Simulation summary

Formula & Space group & Case & Method & Remark & Result \\
\hline
tetragonal RhAg$_8$ & I4/mmm, tetragonal & neutral $\mathrm{V_{Ag}}$ center (next to 10 Ag and 2 Rh), 27-atom cell & HSEsol & - & density of states within about 0.4 eV of the Fermi energy 0.340 states/eV per atom \\
monoclinic MgHf$_4$S$_8$ & C2/m, monoclinic & - & HSEsol & - & density of states within about 0.4 eV of the Fermi energy 0.292 states/eV per atom \\
hexagonal PdAuO$_2$ & P6$_3$/mmc, hexagonal & neutral $\mathrm{V_{Pd}}$ center, 32-atom cell & rVV10 & - & density of states within about 0.4 eV of the Fermi energy 0.507 states/eV per atom \\
tetragonal Sc$_5$RuAu$_4$ & P4/mmm, tetragonal & $\mathrm{Lu_{Sc}}$ center (site 1 of 3), 20% Lu & HSE12 & - & density of states within about 0.4 eV of the Fermi energy 0.406 states/eV per atom \\
Co3PtAl4 & P4/mmm & Si substituting for Al, 1 in 16 & HISS & - & density of states within about 0.4 eV of the Fermi energy 0.195 states/eV per atom \\
CoCuIn & Cmcm & Zn substituting for In, 1 in 8 & DFT-HSE06 & doubtful: the run may have ended in a false, metastable or unconverged electronic or spin state & density of states within about 0.4 eV of the Fermi energy 0.299 states/eV per atom; spin polarisation of the electronic states near the Fermi level -1.25 %; M$_{tot}$ per cell 1.146 μB; maximum atom-resolved spin moment 2.199 μB \\
orthorhombic Y$_4$C$_5$ & Pbam, orthorhombic & $\mathrm{Zr_{Y}}$ center (5-fold site), 1 in 16 & DFT-PBEsol & doubtful: the cells may differ in a second way, such as a distortion that only some of them made, so their differences needn't come from the stated change & density of states within about 0.4 eV of the Fermi energy 0.310 states/eV per atom \\
Sr2RuGa6 & P-3 & Zn substituting for Ga, 1 in 18 & DFT-r2SCAN & - & density of states within about 0.4 eV of the Fermi energy 0.429 states/eV per atom \\
tetragonal Ba$_2$MgZn$_3$Ga$_4$ & P-4m2, tetragonal & neutral $\mathrm{Ba_{i}}$ center, 30-atom cell & DFT (LDA) & - & density of states within about 0.4 eV of the Fermi energy 0.432 states/eV per atom \\
orthorhombic NbMo$_2$Rh & Ama2, orthorhombic & - & DFT-r2SCAN & - & density of states within about 0.4 eV of the Fermi energy 1.051 states/eV per atom \\
orthorhombic titanium(II) telluride & Pnma, orthorhombic & - & DFT-HSE06 & - & density of states within about 0.4 eV of the Fermi energy 0.446 states/eV per atom \\
CsGaP & Immm & neutral Cs vacancy, 30-atom cell & DFT-HSE06 & - & density of states within about 0.4 eV of the Fermi energy 0.155 states/eV per atom \\